Crystal  Space group  Case  Theory  Calculated smallest direct gap [eV]
Sb2Se2Te  R3m  sheet, 2 layers  PBE  0.460